{"compound": "CsFeS2O8", "space_group": "P-3", "method": "r2SCAN+U", "root-mean-square displacement of Cs along one axis at 0 K [Å]": 0.049, "root-mean-square displacement of Fe along one axis at 0 K [Å]": 0.042, "root-mean-square displacement of S along one axis at 0 K [Å]": 0.042, "root-mean-square displacement of O along one axis at 0 K [Å]": 0.063}
{"compound": "InY3S6", "space_group": "Pnnm", "method": "r2SCAN", "root-mean-square displacement of Y along one axis at 0 K [Å]": 0.040, "root-mean-square displacement of In along one axis at 0 K [Å]": 0.040, "root-mean-square displacement of S along one axis at 0 K [Å]": 0.050}
{"compound": "TaTlS3", "space_group": "Pnma", "method": "r2SCAN", "root-mean-square displacement of Tl along one axis at 0 K [Å]": 0.050, "root-mean-square displacement of Ta along one axis at 0 K [Å]": 0.036, "root-mean-square displacement of S along one axis at 0 K [Å]": 0.053}
{"compound": "KMnBi", "space_group": "P4/nmm", "method": "r2SCAN+rVV10", "root-mean-square displacement of K along one axis at 0 K [Å]": 0.064, "root-mean-square displacement of Mn along one axis at 0 K [Å]": 0.051, "root-mean-square displacement of Bi along one axis at 0 K [Å]": 0.037}
{"compound": "Cd7ZnTe8", "space_group": "F-43m", "method": "r2SCAN+rVV10", "root-mean-square displacement of Cd along one axis at 0 K [Å]": 0.049, "root-mean-square displacement of Zn along one axis at 0 K [Å]": 0.053, "root-mean-square displacement of Te along one axis at 0 K [Å]": 0.043}
{"compound": "Y3In3ZrTe8", "space_group": "R-3m", "method": "r2SCAN+rVV10", "root-mean-square displacement of Y along one axis at 0 K [Å]": 0.043, "root-mean-square displacement of In along one axis at 0 K [Å]": 0.051, "root-mean-square displacement of Zr along one axis at 0 K [Å]": 0.043, "root-mean-square displacement of Te along one axis at 0 K [Å]": 0.040}
{"compound": "In2TeSe4", "space_group": "I4/m", "method": "r2SCAN+rVV10", "root-mean-square displacement of In along one axis at 0 K [Å]": 0.044, "root-mean-square displacement of Te along one axis at 0 K [Å]": 0.043, "root-mean-square displacement of Se along one axis at 0 K [Å]": 0.046}
{"compound": "SnCr3N", "space_group": "P-4m2", "method": "r2SCAN", "root-mean-square displacement of Cr along one axis at 0 K [Å]": 0.045, "root-mean-square displacement of Sn along one axis at 0 K [Å]": 0.037, "root-mean-square displacement of N along one axis at 0 K [Å]": 0.053}
{"compound": "Ba6CeO8", "space_group": "Fm-3m", "method": "r2SCAN", "root-mean-square displacement of Ba along one axis at 0 K [Å]": 0.040, "root-mean-square displacement of Ce along one axis at 0 K [Å]": 0.031, "root-mean-square displacement of O along one axis at 0 K [Å]": 0.067}
{"compound": "CoCs3Br5", "space_group": "I4/mcm", "method": "r2SCAN+U+rVV10", "root-mean-square displacement of Cs along one axis at 0 K [Å]": 0.052, "root-mean-square displacement of Co along one axis at 0 K [Å]": 0.052, "root-mean-square displacement of Br along one axis at 0 K [Å]": 0.059}
{"compound": "β-NaFeO2-type lithium gallium selenide", "method": "r2SCAN", "root-mean-square displacement of Li along one axis at 0 K [Å]": 0.094, "root-mean-square displacement of Ga along one axis at 0 K [Å]": 0.045, "root-mean-square displacement of Se along one axis at 0 K [Å]": 0.046}
{"compound": "NiMg31O32", "space_group": "Pm-3m", "method": "r2SCAN+U", "root-mean-square displacement of Mg along one axis at 0 K [Å]": 0.047, "root-mean-square displacement of Ni along one axis at 0 K [Å]": 0.037, "root-mean-square displacement of O along one axis at 0 K [Å]": 0.050}
{"compound": "ZnHgS2", "space_group": "I-42d", "method": "r2SCAN", "root-mean-square displacement of Hg along one axis at 0 K [Å]": 0.045, "root-mean-square displacement of Zn along one axis at 0 K [Å]": 0.049, "root-mean-square displacement of S along one axis at 0 K [Å]": 0.051}
{"compound": "TlV5S8", "space_group": "Cm", "method": "r2SCAN", "root-mean-square displacement of Tl along one axis at 0 K [Å]": 0.051, "root-mean-square displacement of V along one axis at 0 K [Å]": 0.044, "root-mean-square displacement of S along one axis at 0 K [Å]": 0.048}
{"compound": "Tb3Si2S8I", "space_group": "C2/c", "method": "r2SCAN", "root-mean-square displacement of Tb along one axis at 0 K [Å]": 0.038, "root-mean-square displacement of Si along one axis at 0 K [Å]": 0.047, "root-mean-square displacement of S along one axis at 0 K [Å]": 0.053, "root-mean-square displacement of I along one axis at 0 K [Å]": 0.046}
{"compound": "AlInAs2", "space_group": "R3m", "method": "r2SCAN+rVV10", "root-mean-square displacement of In along one axis at 0 K [Å]": 0.041, "root-mean-square displacement of Al along one axis at 0 K [Å]": 0.053, "root-mean-square displacement of As along one axis at 0 K [Å]": 0.042}